Calculated properties

ωB97M-V//r²SCAN+rVV10 gives the reaction O-Sn(NMe2)3* + H2O → O-Sn(NMe2)2(OH)* + HNMe2 (co-reactant's ligand exchange; following O-H* + Sn(NMe2)4 → O-Sn(NMe2)3* + HNMe2; the grafted Sn is bonded to one O and one OH of the surface) on OH-terminated β-Ga2O3(010) with 5.8 terminal OH/nm² plus 5.8 bridging OH/nm² (periodic surface cell, 1.37 nm²) (remark: not checked against measurements; includes a rearrangement after desorption; the reference surface relaxed to a lower form) an E_des (product) of -0.19 eV.
RPBE//r²SCAN+rVV10 gives the etch step (*Si)2SiCl2 → the surface without it + SiCl2(g) (SiCl2 leaving; once the site has reacted with 1 HCl) on Si(111) covered by 1 ML Cl (one per top Si atom) (1.15 nm^2 surface supercell) (remark: r2SCAN+rVV10 missed its lab check on barriers; includes the strain of a crowded layer) a reverse barrier height referenced to the adsorbed products of 0.94 eV.
r²SCAN gives Ni at the Rh/TaN coincidence phase boundary, (111) plane of Rh against the N-terminated (0001) plane of WC-type TaN (optimal segregation site, A = 1.00 nm² per solute, coincidence lattice of 16:13 surface meshes, azimuthal rotation 13.9°, TaN strained by 1.5% and 1.5%) (remark: an idealized interface, with no sites tried inside the TaN) a shortest Ni-N distance from the solute of 2.12 Å, a shortest Ni-Rh distance from the solute of 2.52 Å, a Bader charge of the Ni solute of 0.45 e, a Hirshfeld magnetic moment of the nickel solute of 0.89 Bohr magnetons and a Ni solute Voronoi volume of 12.7 Å3.
RPBE//rev-vdW-DF2 predicts that Rh(CH2CHCH2)3 adsorbed on Rh(111) precovered with 3.8 N per nm² (1.57 nm² cell) (remark: the same calculation in rev-vdW-DF2 missed its lab check on clean surfaces) has an adsorption energy, with more negative values meaning stronger binding of 0.09 eV.
LAK on r²SCAN geometries predicts that an O atom (bonded to 2 Ga and 1 Zn; 2.44 Å from the defect) at an O vacancy holding one H (charge -1; as H on metal; the missing O was bonded to 2 Ga and 1 Zn; nearest metals Ga at 1.2 Å, Ga at 1.8 Å, Zn at 2.1 Å, Ga at 3.4 Å and Ga at 3.7 Å) in amorphous gallium-zinc oxide (1:1 Ga:Zn) (remark: such values missed their lab check; a learned potential made the glass; metals trap two of the electrons; the sign means little, as η is near 1) has a C_Q(¹⁷O) of 3.47 MHz.
HSE06 ΔSCF on r²SCAN+rVV10 geometries predicts that a Hf atom (bonded to 4 Cl, and to 2 O of the surface) of intact adsorbed HfCl4 on OH- and H-passivated Ge(100)-2×1 (one of each per dimer, OH lining one side of the row and H the other) (adsorption density 0.78 nm⁻²) (remark: not checked against measurements; at best metastable, as a reacted form is lower; less sure, as electrons probably drifted into a level that the hole pulls down; less sure for a transition metal in a compound) has a Hf 4f7/2 CLS relative to Hf coordinated to 4 Cl in an isolated HfCl4 molecule of -2.66 eV.
PBEsol on HSE06 geometries gives the vacancy-scandium pair (V_C–Sc_Si) in 4H-carborundum in P6_3mc (4H polytype, charge 0, spin 1/2, on the hexagonal site of C and the quasi-cubic site of Si, about Cs symmetry, nucleus: Sc with 4 C at 2.13 to 2.91 Å, part of the defect, 2.84 Å from the atom with the most spin) a site spin magnetisation (Voronoi-cell integration) of 0.157 electrons.
HSE predicts that a molybdenum atom occupying an aluminum lattice site (Mo_Al) in aluminium nitride (AlN) (charge 0, spin 1/2, about Cs symmetry, nucleus: N with 3 Al at 1.87 Å and 1 Mo at 2.22 Å, 2.22 Å from the atom with the most spin) (remark: the ground state is unsure) has a spin-up minus spin-down p occupation in the atom's PAW sphere of 0.002 electrons.
r²SCAN gives Al on Ga's site next to Zn on Ga's site in wurtzite GaN in P63mc (net spin 1 μB at charge 0 and 0 μB at charge -1) (remark: depends on the cell's size; this method missed its lab check) an E(−1/0) - E_VBM of 0.16 eV and an E_CBM - E(−1/0) of 2.20 eV.
optB88-vdW//rev-vdW-DF2 predicts that the dissociation of TiF4* into TiF3* and F* on the Si-terminated C54 TiSi2(111) surface precovered with 10.3 Cl atoms/nm² (cell cross-section 1.36 nm^2) (remark: the same calculation in rev-vdW-DF2 missed its lab check on clean surfaces' barriers; the surface itself rearranges; counts from the reactant's rearranged layer; the top may be too high, as its layer is in a higher form than the reactant's; may include a further rebuilding of the surface; a lower path, on which other bonds change too, may exist; only an estimate, as no saddle converged) has an apparent activation barrier, referenced to the gas-phase reactant of 2.11 eV and a coverage-induced shift of the transition-state energy from its clean-surface value, both relative to the gas phase of 2.30 eV.
LAK on r²SCAN geometries gives an H atom (neighbours In at 1.81 Å (which has 4 O), Zn at 1.94 Å (3 O), Zn at 2.20 Å (4 O); nearest O at 2.57 and 2.64 Å) at an O vacancy holding two H (charge +2; as one H on metal and a hydroxyl; the missing O was bonded to 1 In and 3 Zn; nearest metals In at 1.9 Å, Zn at 2.2 Å, Zn at 2.2 Å, Zn at 2.3 Å and In at 3.3 Å) in amorphous indium-zinc oxide (1:3 In:Zn) (remark: such values missed their lab check, which had only other elements; a learned potential made the glass) a ²H quadrupole coupling constant C_Q of 0.047 MHz and an EFG tensor asymmetry of 0.51.
harmonic transition-state theory on r²SCAN+rVV10//rev-vdW-DF2 gives SiI2N(CH3)2* dissociation to N(CH3)2* and SiI2* on the Si termination of ZrSi2(021) (c < a < b setting) (remark: the same calculation in rev-vdW-DF2 missed its lab check on barriers; the barrier may be too low, as DFT didn't follow the whole path) a log10(kf/s⁻¹) at 200 °C of 8.9, a log10(kf/s⁻¹) at 300 °C of 9.6, a log10(kf/s⁻¹) at 400 °C of 10.1 and a log10 of the reverse rate coefficient in s⁻¹ per surface site at 300 °C, for unit coverages of the reacting species of 3.8.
HSE gives the vacancy-tungsten pair (V_In–W_In) in c-diindium trioxide (charge +1, spin 1/2, on the In site with 6 O at a mean 2.18 Å and the In site with 6 O at a mean 2.19 Å, about C1 symmetry, nucleus: In with 6 O at 2.07 to 2.30 Å, 2.3 Å from the atom with the most spin) (remark: this charge is never the stable one; the isotropic part lacks core polarization) a smallest-magnitude principal component of the indium-115 hyperfine interaction of -144 MHz, an A(¹¹⁵In) principal value (second largest in magnitude) of -146 MHz and a ¹¹⁵In hyperfine A-tensor eigenvalue with the largest absolute value of -150 MHz.
HSE06 ΔSCF gives a Si atom (bonded to 1 O at 1.68 Å, 2 Si at 2.34 to 2.46 Å and 1 Ge at 2.44 Å; 1.4 Å from the defect's centre; 0.9 Å into the amorphous SiO2 from the interface) at an O vacancy (charge 0; 1.8 Å into the amorphous SiO2 from the interface) in a stack of SiO2 on Si0.75Ge0.25(001) strained to Si (remark: atoms' shifts narrowly missed their lab check; one small model of the interface; the alloy is an ordered stand-in; the frozen core made Si's shifts 12% too large in test molecules) a change in the same atom's Si 2p binding energy on introducing the defect of -0.64 eV.
HSE06 on r²SCAN geometries predicts that a Ga atom (neighbours O at 1.83, 1.88 and 1.89 Å; H at 1.62 Å; nearest metal Zn at 2.82 Å; 1.62 Å from the defect) at an O vacancy holding one H (charge -1; as H on metal; the missing O was bonded to 1 Ga and 3 Zn; nearest metals Ga at 1.8 Å, Zn at 2.1 Å, Zn at 2.2 Å, Zn at 2.8 Å and Zn at 3.2 Å) in amorphous Ga-Zn oxide (Ga:Zn = 1:2) (remark: such values missed their lab check; a learned potential made the glass; metals trap two of the electrons, and in HSE06 such forms are almost never as stable as charge +1) has a ⁷¹Ga quadrupolar coupling constant C_Q of 14.5 MHz and an EFG tensor asymmetry of 0.37.
r²SCAN ΔSCF on r²SCAN+rVV10 geometries predicts that a C atom (in a molecule with no bond to the surface; bonded to 3 H and C) of intact adsorbed Pt(MeCp)Me3 on amorphous Al2O3 with 7.2 OH groups/nm² (adsorption density 0.90 nm⁻²) (remark: not checked against measurements; one small patch, and a learned potential made the glass; the surface is metastable, as it has a lower form) has a core-level C 1s binding-energy shift (relative to C bonded to 3 H and C in gaseous Pt(MeCp)Me3) of -1.18 eV, an initial-state part of the C 1s shift (relative to C bonded to 3 H and C in gaseous Pt(MeCp)Me3) of -0.45 eV and a final-state (screening) part of the C 1s shift (relative to C bonded to 3 H and C in gaseous Pt(MeCp)Me3) of -0.73 eV.
r²SCAN predicts that an O atom (bonded to 1 In, 1 Ga and 1 Zn; 3.16 Å from the defect) at an O vacancy (charge 0; the missing O was bonded to 1 Ga and 3 Zn; nearest metals Ga at 1.6 Å, Zn at 1.7 Å, Zn at 1.8 Å, Zn at 2.7 Å and Zn at 3.0 Å) in amorphous InGaZnO_x (In/Ga/Zn molar ratio 1/3/6) (remark: such values missed their lab check; a learned potential made the glass) has a C_Q(¹⁷O) of 5.29 MHz and an EFG tensor asymmetry of 0.65.
r²SCAN predicts that an extra Co atom in amorphous SiOₓ with x = 1.75 (charge 0, mean over cells' lowest sites) (remark: the glass is a bond-switching model) has a total spin moment of the cell of 1 Bohr magnetons.
r²SCAN predicts that solute Fe atoms in tantalum(III) nitride (TaN) in P-6m2 (rich limits from the elemental reference phases or the onset of spontaneous vacancy formation, neglecting secondary compound phases) (remark: this method missed its lab check) has an equilibrium Ea for Ta-vacancy-assisted diffusion from the ground-state site, Ta-rich of 6.34 eV and a Q (V_Ta mechanism, equilibrium, N-rich, from the most stable site) of 3.69 eV.
r²SCAN+rVV10 on rescaled rev-vdW-DF2 geometries predicts that Ir in place of one Pd atom 4.5 Å below the Pd(111) surface (remark: the same calculation in rev-vdW-DF2 missed its lab check on pure metals) has a substitution energy of Ir for Pd relative to bulk Ir and bulk Pd of 0.41 eV.
GGA-PBEsol gives the band of the bend of OH bonded to Si (mixed with the motion of the slab's own bonds; the 3rd highest in wavenumber of 3 such; one mode per cell) at the reacting site before the step O-H* + SiMe3(OEt) → O-SiMe2(OEt)* + CH4 on amorphous SiO2 with 4.1 OH/nm² (supercell cross-section 1.5 nm²) (remark: not checked against measurements; one small patch, and a learned potential made the glass; less sure, as it couples to atoms that were held) an infrared intensity I⊥ (per cell, field perpendicular to the surface plane) of 14 km/mol.
TASK gives In_Si close to the HfO2–Si(001) interface (interface 1 (HfO2 on the upper Si(001) face), 3.0 Å into the Si) (remark: one site in one model; the same calculation in HSE06 missed its lab check) an E(0/-1) − EV, with EV of Si of 0.21 eV.
PBE0-D3(BJ)/SMD//B3LYP-D4 gives the wet-etch step in which aqueous HF2⁻ breaks the Si-O bond of the SiO2 cluster model Si(OSiH3)(OH)2-OSiH3 (2 extra explicit H2O, [etchant] = 1 M, associative pathway) (remark: this method missed its lab check) a ΔG‡(25 °C, largest rise from reactants or any earlier minimum) of 51.9 kJ mol⁻¹ and a base-10 logarithm of the per-bond Eyring rate in s⁻¹ at 25 °C and an etchant concentration of 1 mol L⁻¹ of 3.7.
r²SCAN gives an O atom (bonded to 3 Ga; 3.11 Å from the defect) at an O vacancy with two H 2.7 and 4.2 Å away (charge +2; as one H on metal and a hydroxyl; the missing O was bonded to 3 Ga; the metals nearest to the vacant site are Ga at 2.0 Å, Ga at 2.1 Å, Ga at 2.4 Å, Ga at 2.8 Å and Ga at 3.4 Å) in amorphous gallium-zinc oxide (5:1 Ga:Zn) (remark: not checked against measurements; a learned potential made the glass; without the cell's charged background, about 0.2 eV higher per unit of positive charge; with the core hole its sign may differ) an initial-state O 1s core-level binding energy shift relative to the O average in the defect-free film of 0.33 eV and an O 1s binding energy shift without final-state effects, relative to the same atom in the absence of the defect of 0.08 eV.
r²SCAN gives interstitial helium (He_i) diffusion in rhodium monosilicide (RhSi) in Pnma (via kick-out of Si by He, at the rate-limiting saddle point for 3D diffusion, He coordinated by 4 Rh and 3 Si, host Si off-lattice) a lower local-mode energy ħω_⊥ of helium transverse to the path (frozen host) of 59 meV and a higher vibrational energy ħω of He perpendicular to the migration path (host atoms fixed) of 89 meV.
r²SCAN+rVV10 predicts that a shorted capacitor of monoclinic (P21/c) Hf0.5Zr0.5O2 (001) between Ni(001) electrodes (8 cation planes thick, ordered alloy, clamped to the polar phase's lattice, twofold axis a along the polar phase's long axis, fcc Ni strained to fit the film, abrupt single-domain model, at the narrower of its two interfaces) (remark: not checked against measurements) has a density of atomic contacts across the interface between film-side O and electrode-side Ni of 11.4 per nm², a shortest O(film)–Ni(electrode) distance of 1.93 Å, an average contact length d_avg from oxygen in the film to nickel in the electrode of 1.97 Å, a density of atomic contacts across the interface between film-side Hf and electrode-side Ni of 17.0 per nm², a shortest Hf(film)–Ni(electrode) distance of 2.60 Å and an average contact length d_avg from hafnium in the film to nickel in the electrode of 3.15 Å.
r²SCAN on HSE06 geometries predicts that the phosphorus-aluminum pair (P_Si–Al_Si) in disilicon dinitride oxide (Si2N2O) in Cmc2_1 (charge +1, spin 1/2, about C1 symmetry, nucleus: O with 2 Si at 1.62 Å, 2.68 Å from the atom with the most spin) has a ¹⁷O nuclear quadrupole coupling e²Qq/h of -5.12 MHz and a site spin magnetisation (Voronoi-cell integration) of 0.029 electrons.
RPBE gives a single molybdenum adatom on aluminum (111) subjected to 3% in-plane biaxial compression (remark: not checked against measurements; the adatom is metastable, as it's lower once it enters or rearranges the surface; functionals disagree on its spin) a lowest-barrier direction's hop activation energy of 0.315 eV and a barrier for replacement of a surface-layer atom by the adatom (exchange process) of 0.748 eV.
GGA-PBEsol gives S diffusion along the Σ13 (431)[-111] symmetric tilt grain boundary in fcc Cu (remark: the same calculation in r2SCAN missed its lab check) a migration energy of the S–vacancy pair on Cu sites along [-111] of 1.22 eV and a migration energy of the S–vacancy pair on Cu sites along [2-57] of 1.22 eV.
RPBE//rev-vdW-DF2 predicts that SiH4* dissociation into SiH3* and H* on Si-terminated NbSi2(10-12) with 5.2 preadsorbed I atoms per nm² (cell cross-section 1.53 nm^2) (remark: the surface itself rearranges; the layer rearranges into a higher form than its reference, and a lower one may exist) has an apparent activation barrier, referenced to the gas-phase reactant of 0.53 eV and a coverage-induced shift of the transition-state energy from its clean-surface value, both relative to the gas phase of 0.71 eV.
a mean-field microkinetic model on rev-vdW-DF2 (worse than guessing on published processes) gives thermal ALD of Ru on Ru(10-15) from Ru(EtCp)(dmpd), then O3 (doses: 10 Pa for 2 s then 100 Pa for 10 s, with 5 s purges, dmpd: 2,4-dimethylpentadienyl) (remark: this model missed its lab check; every site acts as a step edge in the model; the precursor already loosens a ligand as it lands; the model has no sink for the precursor's carbon, so any that stays limits growth; saturation is unsure, as dense layers rebuild the surface; the precursor may go on decomposing, so the real window may end far lower; the film may be impure) a low-temperature edge of the ALD window for temperatures scanned from 50 to 400 °C of 175 °C.
binary-encounter-Bethe (BEB) theory on G0W0 levels//ωB97X-D3(BJ) gives gaseous Rh(SiH3)(CO)2 (name: dicarbonyl(silyl)rhodium) (remark: not checked against measurements) a rate coefficient for ionization by electron impact (Maxwell–Boltzmann distribution, k_BT_e = 2 eV) of 8.2e-16 m³/s, a rate coefficient for ionization by electron impact (Maxwell–Boltzmann distribution, k_BT_e = 3 eV) of 5.3e-15 m³/s, a rate coefficient for ionization by electron impact (Maxwell–Boltzmann distribution, k_BT_e = 5 eV) of 2.9e-14 m³/s and a rate coefficient for ionization by electron impact (Maxwell–Boltzmann distribution, k_BT_e = 10 eV) of 1.3e-13 m³/s.